DFT results

Crystal	Symmetry	System	Functional	Remark	Result
W	Im-3m, cubic	interstitial chlorine atom at the 1/2⟨111⟩ edge dislocation, Burgers vector 1/2⟨111⟩, line along ⟨112⟩, glide plane (110), one defect per 7.7 Å of line	r2SCAN on PBEsol geometries	this method missed its lab check	E_b to the dislocation, positive if attractive 6.46 eV
reactant complex of the gas-phase oxidative addition Ru(dmbd)(CO)2 + NH3 → RuH(dmbd)(NH2)(CO)2	-	singlet; dmbd: 2,3-dimethylbutadiene	r2SCAN-D4//ωB97X-D3(BJ)	not checked against measurements	ΔH(298 K) relative to separated reactants -101.2 kJ/mol
O vacancy that has trapped two H in amorphous In–Ga–Zn oxide of composition In:Ga:Zn = 3:1:1	-	mean over sites	HSE06 (relaxed in HSE06) + transition-state theory with r2SCAN prefactors	a learned potential made the glass; not checked against measurements	log10 hop frequency per second over the lowest barrier taking two H bonded to metals to one H bonded to a metal plus a hydroxyl, charge 0, 100 °C -3.2; log10 hop frequency per second over the lowest barrier taking two H bonded to metals to one H bonded to a metal plus a hydroxyl, charge 0, 250 °C 1.5; log10 hop frequency per second over the lowest barrier taking two H bonded to metals to one H bonded to a metal plus a hydroxyl, charge 0, 400 °C 4.2
ethylenediamine-promoted Si–O bond hydrolysis of the SiO2 cluster model Si(OH)3-OSiH3 in water	-	3 further explicit waters, etchant at 1 mol/L, an alternative to the lowest path found, associative path	r2SCAN-D4/SMD//B3LYP-D4	this method missed its lab check	Δ‡G at 25 °C (greatest increase from the reactants or any preceding local minimum) 53.6 kJ/mol
pre-reaction complex of the gas-phase protolysis TiI4 + (CH3)3CNH2 → Ti((CH3)3CNH)I3 + HI	-	singlet	ωB97X-D3(BJ)	-	entropy relative to the separated reactants at 298 K and 1 bar -174.0 J/(mol K); Hirshfeld group charge Q of the atoms originating from the first reactant -0.27 e
ZnGaInO4	P2/m, monoclinic	interstitial O (O_i), Ga and Zn ordered in rows, charge -1, spin 1/2, about Cs symmetry, nucleus: Zn with 5 O at 1.96 to 2.15 Å, 1.96 Å from the atom with the most spin, mean of 2 alike	DD-PBE0 on HSE06 geometries	this charge is never the stable one; the state is in doubt; the isotropic part lacks core polarization	isotropic hyperfine coupling constant of ⁶⁷Zn -22.7 MHz; b(⁶⁷Zn) (hyperfine convention A∥ = a + 2b) 0.61 MHz
Zr adatom on (111)-oriented L12 Zr3Al with a mixed Al/Zr outermost layer	-	ideal cut	RPBE	not checked against measurements; may include the magnetism of the slab's underside; uses lower magnetic states in which it wasn't relaxed	effective energy of formation at 300 °C with respect to the bulk stoichiometric crystal 1.00 eV
interstitial Cu in amorphous As2Se3	-	charge -1, Fermi level at mid-gap, mean over cells' lowest sites	r²SCAN	not checked against measurements; a learned potential made the glass; the guest binds to a flaw of the glass in some cells	insertion energy relative to bulk Cu -0.20 eV; solution energy relative to an isolated Cu atom -4.09 eV
O2_ad → 2 O_ad on Rh(111) with a preadsorbed Cl layer of 4.0 atoms nm⁻²	-	1.01 nm² cell	r2SCAN+rVV10//rev-vdW-DF2	the same calculation in rev-vdW-DF2 missed its lab check on clean surfaces' barriers; the slab's lower magnetic state isn't used	forward activation barrier from the adsorbed reactant 0.25 eV; reverse activation energy relative to the separately adsorbed products 2.61 eV; transition-state destabilization relative to the clean surface, both energies referenced to the gas (positive = less stable) 0.32 eV
gas-phase dissociative ionization e⁻ + InMe2(NMe3) → InMe(NMe3) + CH3⁺ + 2 e⁻	-	-	ωB97M-V//ωB97X-D3(BJ)	not checked against measurements	thermochemical threshold at 0 K 11.07 eV
Al(CH3CH(CH2)CH3)F2/Al3Ti(110) (Al-terminated)	-	-	r2SCAN+rVV10//rev-vdW-DF2	the same calculation in rev-vdW-DF2 missed its lab check on binding energies	ΔG_ads (harmonic approximation, 200 °C, 10 Pa) -0.83 eV; ΔG_ads (harmonic approximation, 300 °C, 10 Pa) -0.55 eV; ΔG_ads (harmonic approximation, 400 °C, 10 Pa) -0.27 eV
gaseous ScF	-	name: scandium monofluoride	r2SCAN-D4//ωB97X-D3(BJ)	not checked against measurements	vertical EA 0.75 eV; adiabatic electron affinity EA_ad 0.79 eV; E(neutral) − E(anion) at the anion's equilibrium geometry 0.89 eV
monoclinic HfO2	-	Rh atom occupying a Hf lattice site (RhHf)	DD-RSH-CAM	-	nearest-neighbour Rh–O distance, charge state +3 1.84 Å; distance of the Rh atom from the lattice site, charge +3 0.42 Å; nearest-neighbour Rh–O distance, charge state +1 1.91 Å; distance of the Rh atom from the lattice site, charge +1 0.26 Å; nearest-neighbour Rh–O distance, charge state 0 1.91 Å; distance of the Rh atom from the lattice site, charge 0 0.22 Å
In_3 cluster on the clean Ti-terminated TiN(111) surface	-	lowest form found, unreacted with the surface	RPBE	the same calculation in r2SCAN+rVV10 missed its lab check; the slab's magnetism may be an artefact	E_b/n relative to isolated gas-phase atoms (positive = bound) 2.70 eV
MoOF4 adsorbed on Mo(110) precovered with 23.2 B per nm²	-	1.12 nm² cell	optB88-vdW//rev-vdW-DF2	the same calculation in rev-vdW-DF2 missed its lab check on clean surfaces	ΔE_ads (negative for stable adsorption) -0.56 eV
zinc-blende Si0.5Ge0.5	-	P-H pair (P_Ge–H_i), an ordered alloy, charge 0, atom: Si with 1 H at 1.53 Å, 3 Ge at 2.37 Å and 1 P at 3.05 Å, 1.5 Å from the defect	r²SCAN	-	ground-state Bader charge of Si 0.84 e; Δq_Bader(Si) relative to the pristine bulk 0.49 e
the reaction CH3OH* → CH2OH* + H* on Ru(10-15)	-	-	rev-vdW-DF2	not checked against measurements	reaction energy with each species adsorbed separately -0.44 eV
CHCHCHCHC* → CHCHCHC* + CH* on Ir(111)	-	-	harmonic transition-state theory on optB88-vdW//rev-vdW-DF2	the same calculation in rev-vdW-DF2 missed its lab check on barriers	log10 k_fwd (s⁻¹) at 200 °C 2.1; log10 k_fwd (s⁻¹) at 300 °C 4.1; log10 k_fwd (s⁻¹) at 400 °C 5.5; base-10 logarithm of the per-site reverse rate constant in s⁻¹ at 300 °C and unit coverages 3.4
polar o-phase HfO2 with Zr replacing 75% of the cations plane by plane, in adjacent cation planes normal to its b axis	-	stress-free, Zr24Hf8O64 cell, single domain, axis 1 the long one and 3 along the polarization as counted from fluorite	r²SCAN	not checked against measurements	elastic tensor component C44 89 GPa; elastic tensor component C55 87 GPa; elastic tensor component C66 126 GPa
the gas-phase dissociative ionization e⁻ + MoOCl4 → MoOCl3⁺ + Cl + 2 e⁻	-	-	CCSD(T)//ωB97X-D3(BJ)	not checked against measurements; some of this molecule's thresholds have a large triples correction	thermochemical threshold at 0 K 10.64 eV
SiH3Cl on the bare (101) surface of anatase TiO2	-	coverage 0.86 per nm², intact	ωB97M-V//r2SCAN+rVV10	not checked against measurements; at best metastable, as a reacted form is lower in r2SCAN+rVV10	binding energy to the surface (negative if bound) -0.60 eV
CH3CH2CH* on Al-terminated RuAl(100)	-	-	r2SCAN+rVV10//rev-vdW-DF2	the same calculation in rev-vdW-DF2 missed its lab check	formation energy (reference species: CH4(g), H2(g)) 2.77 eV
H/Si(001)-(2×1) with unrebonded SB-type steps	-	reaction SiH3(g) + H* → SiH4(g) (abstraction by a radical) at a surface Si atom at a step's edge, 4.73 nm² cell	HSE06-D3(BJ)//r2SCAN+rVV10 with a CCSD(T) cluster correction	r2SCAN+rVV10 missed its lab check on barriers; a barrierless path may exist; the surface has already gained unpaired spins	activation barrier relative to the adsorbed state 0.18 eV; effective energy barrier including the desorption step (largest climb from any state to any later state) 0.27 eV
β-Si3N4(0001) surface with 6.0 NH2 and 6.0 NH groups per nm²	-	Hf atom (in C13H17HfO; bonded to O and 10 C, and to N of the surface) of the adsorbed product of the step N-H* + Hf(MeCp)2Me(OMe) → N-Hf(MeCp)2(OMe)* + CH4, coverage 0.67 per nm²	PBEsol ΔSCF on r2SCAN+rVV10 geometries	not checked against measurements; the product may have lower forms; less sure for a transition metal in a compound	core-level Hf 4f7/2 binding-energy shift (relative to Hf bonded to O and 11 C in gaseous Hf(MeCp)2Me(OMe)) -0.65 eV